First-principles data

Zn4Cd12S4AsSe11 [No. 156] was studied in r2SCAN (remark: doubtful: the moment doesn't fit the electron count, so bands are partly filled on this k-mesh), where its largest spin moment on one atom equals 0.264 μB. V2In2O7 [No. 12] was studied in PBEsol, where its largest spin moment on one atom equals 0.767 μB. Within LDA, a neutral Cd-on-Te antisite defect (Cd_Te) in Cd3S2Te [No. 186] (48-atom supercell) is found to have a largest spin moment on one atom of 0.000 μB. NiK2O2 [No. 139] was studied in LDA+U, where its largest spin moment on one atom equals 1.365 μB. Within HSE06, Tm [No. 225] is found to have a largest spin moment on one atom of 1.025 μB, a density of states within about 0.2 eV of the Fermi level of 0.398 states/eV per atom and a spin polarisation near the Fermi level of 13.60 %. In the lab, Tm (hexagonal, P63/mmc) shows an ordered moment of 7 μB (for Tm, neutron diffraction). Within LDA+U, V2ZnMgO6 [No. 38] is found to have a largest spin moment on one atom of 0.748 μB. The (110) face of NaCl-type NpTe (12.9 Å thick layer) was studied in LDA, where its largest spin moment on one atom equals 3.989 μB. Within HSE06, the (010) face of VMnSb2O8 [No. 65] (9.8 Å thick layer) is found to have a largest spin moment on one atom of 3.649 μB. fluorite NpO2 was studied in PBEsol, where its largest spin moment on one atom equals 2.645 μB. Al-site Re (Re_Al) (4-fold site) in θ-Al2O3 (12.5% Re-doped) was studied in r2SCAN (remark: doubtful: two programs disagree under PBEsol), where its largest spin moment on one atom equals 1.107 μB. The (100) face of Au8Co [No. 139] (17.4 Å thick layer) was studied in PBEsol (remark: not the ground state), where its largest spin moment on one atom equals 1.891 μB. A sheet of SnVHf2S8 [No. 10] (2-layer-thick film) was studied in r2SCAN, where its largest spin moment on one atom equals 1.079 μB. The (11-20) surface of KUF6 [R-3] (3.8 Å film) was studied in LDA+U, where its largest spin moment on one atom equals 0.838 μB. Within HISS, the (0001) face of CmCl3 [No. 176] (4.1 Å thick layer) is found to have a largest spin moment on one atom of 6.730 μB. Within BLYP, the (110) face of IrCaO3 [No. 63] (12.1 Å thick layer) (remark: doubtful) is found to have a largest spin moment on one atom of 0.002 μB. Within HSE12s, V3Ti5O16 [No. 1] is found to have a largest spin moment on one atom of 0.842 μB. The (101) face of Pd2Co3Fe5 [No. 123] (8.1 Å thick layer) was studied in HSE06 (remark: doubtful: the result may have an error that comes from the set-up or the analysis), where its largest spin moment on one atom equals 3.492 μB. The (100) face of RuCoYGe2 [No. 119] (4.0 Å thick layer) was studied in rev-vdW-DF2 (remark: doubtful), where its largest spin moment on one atom equals 0.570 μB. Within PBEsol, Al2V2O7 [C2/c] is found to have a largest spin moment on one atom of 0.775 μB. The (110) face of VNiO4 [No. 15] (4.5 Å thick layer) was studied in r2SCAN, where its largest spin moment on one atom equals 0.865 μB. A sheet of RuAg2Br6 [No. 148] (thickness 1 layer) was studied in rVV10, where its largest spin moment on one atom equals 1.112 μB. Within HSE06, La-site vanadium in m-NbLaO4 (1 in every 4 substituted) (remark: doubtful: differences from other cells or methods may come from unequal k-meshes, smearings or other settings) is found to have a largest spin moment on one atom of 1.688 μB. Within r2SCAN+D3(BJ), Ag3RuCa2O6 [No. 12] (remark: not the ground state) is found to have a largest spin moment on one atom of 1.794 μB. Mo substituting for Nb in InNbO4 [P2/c] (1 in 4) was studied in r2SCAN (remark: doubtful: differences from other cells or methods may come from unequal k-meshes, smearings or other settings), where its largest spin moment on one atom equals 0.561 μB. Within PBEsol, H4MnO2Cl2 [No. 12] (remark: not the ground state) is found to have a largest spin moment on one atom of 4.456 μB. In2Ga2ZnCuO8 [Pm] was studied in HSE06, where its largest spin moment on one atom equals 0.775 μB. The (11-20) face of VBaF6 [No. 166] (11.1 Å thick layer) was studied in r2SCAN, where its largest spin moment on one atom equals 0.832 μB. CrPO5 [No. 9] was studied in HLE16, where its largest spin moment on one atom equals 1.863 μB. The (010) surface of M-type GdTaO4 [C2/c] (11.0 Å film) was studied in r2SCAN, where its largest spin moment on one atom equals 6.928 μB. Within PBEsol, double perovskite Ca2FeOsO6 [P21/c] (remark: doubtful) is found to have a largest spin moment on one atom of 3.557 μB. A neutral F vacancy defect (Vac_F) (next to 1 La and 1 Mn) in MnLaF5 [No. 15] (28-atom supercell) was studied in LDA (remark: not the ground state), where its largest spin moment on one atom equals 4.865 μB. Within HISS, a (001) film of VTi2HfO8 (~10 Å thick, indexed on the ordered crystal's axes, outermost O replaced by S) is found to have a largest spin moment on one atom of 1.593 μB.